4H-SiC (P6<sub>3</sub>mc), F<sub>C</sub>, 4H polytype, off-center F on the hexagonal C site, charge state -1, free-carrier scattering neglected, directionally averaged | r2SCAN + T-matrix and Boltzmann transport (remark: this method missed its lab check on dopants that give free carriers; the defect's scattering is probably a little low) | threshold defect concentration (lowering the lattice thermal conductivity at 300 K by 10%): 2.6e+18 cm⁻³ | threshold defect concentration (lowering the lattice thermal conductivity at 300 K by 50%): 4.6e+19 cm⁻³
cubic BAs, N<sub>i</sub>, charge state +1, free-carrier scattering neglected | PBEsol (partly with r2SCAN force constants) + T-matrix and Boltzmann transport (remark: the same calculation in r2SCAN missed its lab check on dopants that give free carriers; from a small supercell, whose images affect the defect strongly; rough, as an atom is too loosely held to be harmonic; rough, as its distortion may be an artifact of one k-point) | threshold defect concentration (lowering the lattice thermal conductivity at 300 K by 10%): 6.1e+17 cm⁻³ | threshold defect concentration (lowering the lattice thermal conductivity at 300 K by 50%): 6.4e+18 cm⁻³
wurtzite AlN (P63mc), Sn on Al's site, charge -1, no free-carrier scattering, averaged over directions | HSE06 (partly with r2SCAN force constants) + T-matrix and Boltzmann transport (remark: the same calculation in r2SCAN missed its lab check on dopants that give free carriers; the defect's scattering is probably a little low) | threshold defect concentration (lowering the lattice thermal conductivity at 300 K by 10%): 1.6e+18 cm⁻³ | threshold defect concentration (lowering the lattice thermal conductivity at 300 K by 50%): 2.8e+19 cm⁻³
ZB GaAs, H<sub>As</sub>, defect charge +2, H in a relaxed off-site position, scattering by free carriers excluded | PBEsol (partly with r2SCAN force constants) + T-matrix and Boltzmann transport (remark: the same calculation in r2SCAN missed its lab check on dopants that give free carriers; the defect's scattering is probably a little low; rough, as an atom is too loosely held to be harmonic) | threshold defect concentration (lowering the lattice thermal conductivity at 300 K by 10%): 1.4e+18 cm⁻³ | threshold defect concentration (lowering the lattice thermal conductivity at 300 K by 50%): 2.6e+19 cm⁻³
zinc-blende GeSi (F-43m), La<sub>Ge</sub>, ordered model, q = -1, La relaxed off-site, interstitial–vacancy-like geometry, without phonon–carrier scattering | PBEsol (partly with r2SCAN force constants) + T-matrix and Boltzmann transport (remark: the same calculation in r2SCAN missed its lab check on dopants that give free carriers; from a small supercell, whose images affect the defect strongly; the real, disordered material conducts heat much less well; rough, as an atom is too loosely held to be harmonic) | threshold defect concentration (lowering the lattice thermal conductivity at 300 K by 10%): 5.4e+17 cm⁻³ | threshold defect concentration (lowering the lattice thermal conductivity at 300 K by 50%): 1e+19 cm⁻³
α-Al<sub>2</sub>O<sub>3</sub> (R-3c), Si<sub>Al</sub>, -1 charge state, excluding phonon scattering by free carriers, isotropic average | r2SCAN + T-matrix and Boltzmann transport (remark: this method missed its lab check on dopants that give free carriers; the defect's scattering is probably a little low) | threshold defect concentration (lowering the lattice thermal conductivity at 300 K by 10%): 2.3e+19 cm⁻³ | threshold defect concentration (lowering the lattice thermal conductivity at 300 K by 50%): 3.7e+20 cm⁻³
beta-Si<sub>3</sub>N<sub>4</sub> (P6<sub>3</sub>/m), vacancy on N's site, N 2c site on the threefold axis, +1 charge state, free-carrier scattering neglected, directionally averaged | r2SCAN + T-matrix and Boltzmann transport (remark: this method missed its lab check on dopants that give free carriers; the defect's scattering is probably a little low; this method makes the pure crystal's conductivity far too high; a defect's relative effect may be much too large; a lower structure may have been missed; this charge state may not be the stable one) | threshold defect concentration (lowering the lattice thermal conductivity at 300 K by 10%): 6.5e+18 cm⁻³ | threshold defect concentration (lowering the lattice thermal conductivity at 300 K by 50%): 1.1e+20 cm⁻³
MgO (Fm-3m), Cl<sub>O</sub>, charge state +1, free-carrier scattering neglected | PBEsol (partly with r2SCAN force constants) + T-matrix and Boltzmann transport (remark: the same calculation in r2SCAN missed its lab check on dopants that give free carriers; the defect's scattering is probably a little low) | threshold defect concentration (lowering the lattice thermal conductivity at 300 K by 10%): 3.6e+19 cm⁻³ | threshold defect concentration (lowering the lattice thermal conductivity at 300 K by 50%): 7.5e+20 cm⁻³
rutile GeO2 (P42/mnm), Sb on Ge's site, charge +1, no free-carrier scattering, averaged over directions | PBEsol (partly with r2SCAN force constants) + T-matrix and Boltzmann transport (remark: the same calculation in r2SCAN missed its lab check on dopants that give free carriers; the defect's scattering is probably a little low) | threshold defect concentration (lowering the lattice thermal conductivity at 300 K by 10%): 1.1e+20 cm⁻³
C (Fd-3m), interstitial O, neutral | HSE06 (partly with r2SCAN force constants) + T-matrix and Boltzmann transport (remark: the same calculation in r2SCAN missed its lab check; from a small supercell, whose images affect the defect strongly) | threshold defect concentration (lowering the lattice thermal conductivity at 300 K by 10%): 4.3e+18 cm⁻³ | threshold defect concentration (lowering the lattice thermal conductivity at 300 K by 50%): 6.2e+19 cm⁻³
rutile SnO2 (P42/mnm), Zn on Sn's site, charge -2, no free-carrier scattering, averaged over directions | PBEsol (partly with r2SCAN force constants) + T-matrix and Boltzmann transport (remark: the same calculation in r2SCAN missed its lab check on dopants that give free carriers; the defect's scattering is probably a little low; the change in the bonds probably reaches beyond the atoms calculated) | threshold defect concentration (lowering the lattice thermal conductivity at 300 K by 10%): 5.6e+19 cm⁻³ | threshold defect concentration (lowering the lattice thermal conductivity at 300 K by 50%): 7.6e+20 cm⁻³
B3 AlP, Ga<sub>Al</sub>, electrically neutral | PBEsol (partly with r2SCAN force constants) + T-matrix and Boltzmann transport (remark: the same calculation in r2SCAN missed its lab check) | threshold defect concentration (lowering the lattice thermal conductivity at 300 K by 10%): 1.3e+19 cm⁻³ | threshold defect concentration (lowering the lattice thermal conductivity at 300 K by 50%): 2.3e+20 cm⁻³
c-BN, Si<sub>N</sub>, charge state -1, free-carrier scattering neglected | r2SCAN + T-matrix and Boltzmann transport (remark: this method missed its lab check on dopants that give free carriers; the defect's scattering is probably a little low) | threshold defect concentration (lowering the lattice thermal conductivity at 300 K by 10%): 8.6e+18 cm⁻³ | threshold defect concentration (lowering the lattice thermal conductivity at 300 K by 50%): 1.8e+20 cm⁻³
diamond-cubic Ge, S<sub>Ge</sub>, electrically neutral | r2SCAN + T-matrix and Boltzmann transport (remark: this method missed its lab check; rough, as its electronic state depends on the k-points; sensitive to a small gap between the defect's levels) | threshold defect concentration (lowering the lattice thermal conductivity at 300 K by 10%): 7.7e+18 cm⁻³ | threshold defect concentration (lowering the lattice thermal conductivity at 300 K by 50%): 1.2e+20 cm⁻³
wurtzite ZnO (P63mc), interstitial H, charge +1, no free-carrier scattering, averaged over directions | r2SCAN + T-matrix and Boltzmann transport (remark: this method missed its lab check on dopants that give free carriers; the defect's scattering is probably a little low; rough, as an atom is too loosely held to be harmonic) | threshold defect concentration (lowering the lattice thermal conductivity at 300 K by 10%): 8.1e+18 cm⁻³ | threshold defect concentration (lowering the lattice thermal conductivity at 300 K by 50%): 1.7e+20 cm⁻³
GaInZnO<sub>4</sub> (R3m), vacancy on O's site, ordered cell, site: O (nearest neighbors 3 Ga, 1 Zn), charge state: +2, carrier scattering excluded, directional avg. | PBEsol (partly with r2SCAN force constants) + T-matrix and Boltzmann transport (remark: the same calculation in r2SCAN missed its lab check on dopants that give free carriers; the defect's scattering is probably a little low; the change in the bonds probably reaches beyond the atoms calculated; the real, disordered material conducts heat much less well; a lower structure may have been missed; this charge state may not be the stable one) | threshold defect concentration (lowering the lattice thermal conductivity at 300 K by 10%): 3.9e+19 cm⁻³ | threshold defect concentration (lowering the lattice thermal conductivity at 300 K by 50%): 6.9e+20 cm⁻³
c-Si, S<sub>Si</sub>, charge state +1, 1 unpaired electron, free-carrier scattering neglected | PBEsol (partly with r2SCAN force constants) + T-matrix and Boltzmann transport (remark: the same calculation in r2SCAN missed its lab check on dopants that give free carriers; leaves out scattering by the defect's spin or reorientation; from a small supercell, whose images affect the defect strongly) | threshold defect concentration (lowering the lattice thermal conductivity at 300 K by 10%): 7.3e+18 cm⁻³ | threshold defect concentration (lowering the lattice thermal conductivity at 300 K by 50%): 1.3e+20 cm⁻³
zinc-blende AlAs (F-43m), In on Al's site, neutral | HSE06 (partly with r2SCAN force constants) + T-matrix and Boltzmann transport (remark: the same calculation in r2SCAN missed its lab check) | threshold defect concentration (lowering the lattice thermal conductivity at 300 K by 10%): 2.8e+18 cm⁻³ | threshold defect concentration (lowering the lattice thermal conductivity at 300 K by 50%): 5.3e+19 cm⁻³
wurtzite BeO (P6<sub>3</sub>mc), F<sub>O</sub>, +1 charge state, excluding phonon scattering by free carriers, isotropic average | HSE06 (partly with r2SCAN force constants) + T-matrix and Boltzmann transport (remark: the same calculation in r2SCAN missed its lab check on dopants that give free carriers; the defect's scattering is probably a little low) | threshold defect concentration (lowering the lattice thermal conductivity at 300 K by 10%): 1.8e+19 cm⁻³ | threshold defect concentration (lowering the lattice thermal conductivity at 300 K by 50%): 2.3e+20 cm⁻³
ZB InAs, Cl<sub>As</sub>, charge state +2, free-carrier scattering neglected | r2SCAN + T-matrix and Boltzmann transport (remark: this method missed its lab check on dopants that give free carriers; the defect's scattering is probably a little low; the host's gap nearly or wholly closes in this functional) | threshold defect concentration (lowering the lattice thermal conductivity at 300 K by 10%): 4e+18 cm⁻³ | threshold defect concentration (lowering the lattice thermal conductivity at 300 K by 50%): 7.3e+19 cm⁻³
monoclinic HfO<sub>2</sub> (P2<sub>1</sub>/c), Li<sub>Hf</sub>, -3 charge state, excluding phonon scattering by free carriers, isotropic average | HSE06 (partly with r2SCAN force constants) + T-matrix and Boltzmann transport (remark: the same calculation in r2SCAN missed its lab check on dopants that give free carriers; the defect's scattering is probably a little low; the host's anharmonic force constants fit less well than usual; rough, as an atom is too loosely held to be harmonic) | threshold defect concentration (lowering the lattice thermal conductivity at 300 K by 10%): 2.3e+19 cm⁻³ | threshold defect concentration (lowering the lattice thermal conductivity at 300 K by 50%): 3.2e+20 cm⁻³
cubic GaP, B<sub>Ga</sub>, electrically neutral | HSE06 (partly with r2SCAN force constants) + T-matrix and Boltzmann transport (remark: the same calculation in r2SCAN missed its lab check) | threshold defect concentration (lowering the lattice thermal conductivity at 300 K by 10%): 1.1e+19 cm⁻³ | threshold defect concentration (lowering the lattice thermal conductivity at 300 K by 50%): 1.4e+20 cm⁻³
zinc-blende InP, Li<sub>i</sub>, charge state +1, free-carrier scattering neglected | PBEsol (partly with r2SCAN force constants) + T-matrix and Boltzmann transport (remark: the same calculation in r2SCAN missed its lab check on dopants that give free carriers; the defect's scattering is probably a little low) | threshold defect concentration (lowering the lattice thermal conductivity at 300 K by 10%): 1.8e+19 cm⁻³ | threshold defect concentration (lowering the lattice thermal conductivity at 300 K by 50%): 3e+20 cm⁻³
wurtzite GaN, Ge<sub>Ga</sub>, +1 charge state, excluding phonon scattering by free carriers, isotropic average | PBEsol (partly with r2SCAN force constants) + T-matrix and Boltzmann transport (remark: the same calculation in r2SCAN missed its lab check on dopants that give free carriers; the defect's scattering is probably a little low) | threshold defect concentration (lowering the lattice thermal conductivity at 300 K by 10%): 9.5e+19 cm⁻³